First-principles data

* AuAl2 (Fm-3m), Os migration by the vacancy mechanism, on Al's site, paired with a vacancy of Al: optB86b-vdW on r²SCAN geometries (remark: the same calculation in r2SCAN missed its lab check) activation energy of diffusion at a fixed vacancy concentration 0.61 eV
* Si(111), with one H on each top Si atom, surface Si atom (bonded to 3 Si, and to O of the adsorbate; level with the adsorbate-free surface's top heavy atom) beside reacted CF3COOH (turned into C2H2F3O2 (with H from the slab, on Si)), coverage 0.87 per nm²: r²SCAN+rVV10 (remark: other products may be lower) smallest bond length d(Si–Si) 2.34 angstrom, d$_{max}$(Si–Si) 2.35 angstrom, substrate–adsorbate bond distance d(Si–O) 1.68 angstrom
* V2N (P-31m), B trapped at a vacancy of N, the lowest of the inequivalent N sites: PBEsol on rescaled r²SCAN geometries (remark: not checked against measurements; the lowest interstitial has a host atom off its site, which may take a high barrier to reach; in the undisturbed crystal it would dissolve less, bind to vacancies more strongly and perhaps move faster) log10 of the vacancy-to-host-atom ratio at which half of the boron is trapped at 100 °C -26.3, log10 of the vacancy-to-host-atom ratio at which half of the boron is trapped at 400 °C -14.7, log10 of the vacancy-to-host-atom ratio at which half of the boron is trapped at 800 °C -9.3
* γ-InSe (R3m) with Cd on 6.25% of the In sites (1.1×10²¹ cm⁻³), bulk layered crystal, periodic array of neutral dopants, site beside 3 Se and 1 In (in its layer's lower half, along z), at the undoped r2SCAN+rVV10 lattice, site symmetry 3m, no spin-orbit coupling: r²SCAN on r²SCAN+rVV10 geometries (remark: not checked against measurements; another form is close in energy, and other methods may prefer it) total moment μ$_{tot}$ per dopant 0.34 Bohr magnetons, magnetic moment of the cadmium atom 0.02 Bohr magnetons, contribution of Cd's neighbours to the magnetic moment 0.10 Bohr magnetons
* clean silver (111) surface, ordered monolayer of the amine C18H39N (R-NH2 → RNH2*, R = octadecyl), Γ = 5.56 molecules nm⁻², 2/cell: r²SCAN+rVV10 on rev-vdW-DF2 geometries (remark: not checked against measurements; not every molecule is bonded to the surface) ΔE$_{rxn}$ per molecule (vs uncoated surface + gas, negative if favourable) -2.08 eV
* nitrided SiO2 on 4H-SiC(11-20), Si atom (bonded to 1 N at 1.78 Å and 3 C at 1.86 to 1.91 Å; 4.7 Å from the defect's centre; 2.2 Å into the 4H-SiC from the interface) at interstitial H (charge -1; 6.8 Å into the 4H-SiC from the interface) in a stack: PBEsol ΔSCF on HSE06 geometries (remark: atoms' shifts narrowly missed their lab check; one small model of the interface; the frozen core made Si's shifts 12% too large in test molecules) Si 2p binding energy shift with respect to the same atom without the defect -0.38 eV, ΔE$_B$^initial(Si 2p) vs. the same atom without the defect -0.38 eV, final-state component of the Si 2p CLS vs. the same atom in the defect-free cell 0.00 eV
* iPrOH adsorbed on α-cristobalite SiO2(101) with 4.9 F per nm², adsorbed as the whole molecule, 0.61 per square nanometre: r²SCAN+rVV10 surface deformation energy 0.07 eV, distortion energy of the adsorbate, E$_{dist}$,ads 0.01 eV, interaction energy between the distorted adsorbate and distorted surface -0.62 eV, nonlocal correlation contribution to the adsorption energy (dispersion) -0.23 eV
* AlN:Ca,Ti (16.7 and 16.7 cat%, respectively), layered hexagonal structure with the layers fixed flat, epitaxially strained to the (0001) plane of the wurtzite phase at +3% biaxial strain, single Al$_{32}$Ca$_8$Ti$_8$N$_{48}$ SQS: r²SCAN+rVV10 (remark: not checked against measurements) relative energy (wurtzite film = 0) 160.1 meV per formula unit
* tetragonal WSi$_2$ (tungsten disilicide) (I4/mmm, no. 139), H at an interstitial site (H$_{i}$), lowest-energy site, H coordinated by 2 Si and 2 W: DFT (r2SCAN) (remark: rough, from a coarse k-mesh) relaxation volume ΔV$_{rel}$ 3.0 Å^3
* hexagonal MoP (molybdenum phosphide) (P$\bar{6}$m2, no. 187), vacancy-assisted Pd migration, Mo-site substitutional–vacancy pair, vacancy also on the Mo site: DFT (r2SCAN) (remark: not checked against measurements; a structure wasn't relaxed in its final electronic state) solute–vacancy binding enthalpy at 0 K (positive when the pair is bound) 0.23 eV
* monoclinic gallia, Pd replacing Ga (Pd$_{Ga}$), Ga site, CN = 6 (O), d$_{avg}$ = 2.00 Å, M = 1 μB (q = 0), 2 μB (q = -1): DFT (r2SCAN) ΔQ (0/-1) 1.91 amu^½ Å, largest shift in atomic position between the relaxed 0 and -1 charge states 0.18 angstrom
* reactant complex of the gas-phase addition MoO2(acac)2 + BCl3 → MoO(BCl2O)(acac)2Cl, singlet; acac: acetylacetonate: ωB97M-V//ωB97X-D3(BJ) (ωB97X-V for some structures) (remark: not checked against measurements) ΔH_298 with respect to the isolated reactants -81.1 kJ/mol
* Ru2Si (Pnma), off-center O on Ru's site, the 4c Ru site whose nearest neighbor is Si at 2.44 Å: r²SCAN + defect scattering theory (remark: not checked against measurements) Δρ$_0$,avg/c in the dilute limit 56.7 μΩ cm per at.%, dilute-limit defect resistivity per at.% for current along a 75.5 μΩ cm per at.%, specific residual resistivity along the b axis (dilute limit) 34.3 μΩ cm per at.%, Δρ$_0$,c per at.% in the dilute limit 60.4 μΩ cm per at.%
* Cu replacing Ni at the coincidence interface joining the Si-terminated (111) face of NiSi$_2$ to the N-terminated (111) face of TiN, ground-state solute site, one solute per 0.88 nm² of interface, lattice-matched at 7:12 surface cells with a 10.9° twist, TiN strained by -2.8% and -2.8%: DFT (r2SCAN) (remark: an idealized interface, with no sites tried inside the TiN) solute-to-nearest-Si distance for the Cu solute 2.18 angstrom, solute-to-nearest-Ni distance for the Cu solute 2.46 angstrom, net atomic charge of the Cu solute (Bader) -0.41 e, Cu solute Voronoi volume 12.4 Å^3
* amorphous InGaO_x (In/Ga = 1/2), O atom (bonded to 1 In and 2 Ga; 1.56 Å from the defect) at interstitial H (charge -1; as a hydroxyl; nearest metals Ga at 2.4 Å, Ga at 2.5 Å, Ga at 2.6 Å, Ga at 2.6 Å and In at 2.8 Å): HSE06 on r²SCAN geometries (remark: such values missed their lab check; a learned potential made the glass; metals trap two of the electrons, and in HSE06 such forms are almost never as stable as charge +1; includes a lasting rearrangement of the glass) ¹⁷O C_Q 4.53 MHz
* RuF(ads) → Ru(ads) + F(ads) on mixed Al/Ru-terminated RuAl(110): r²SCAN+rVV10//rev-vdW-DF2 (remark: this method puts whole depositions too far uphill; the slab's lower magnetic state isn't used) surface reaction energy ΔE, each adsorbate in its own cell 0.26 eV